First-principles data

We ran transition-state theory on optB88-vdW//r²SCAN+rVV10 (no better than guessing on published processes) on the initial uptake of bis(cyclopentadienyl)ruthenium with no inhibitor on bare Ru(0001) versus α-cristobalite SiO2(101) with 4.9 single silanols per nm² (precursor supplied at 10 Pa) (remark: r2SCAN+rVV10 missed its lab check on sticking probabilities; first steps on ideal surfaces, not a film's selectivity; this approach missed its lab check on selectivity; uptake on Ru(0001) may be too high) and found that its base-10 logarithm of the ratio of the uptake rate on Ru(0001) to that on hydroxylated cristobalite at 250 °C is 17.0 and its base-10 logarithm of the ratio of the uptake rate on Ru(0001) to that on hydroxylated cristobalite at 350 °C is 14.1.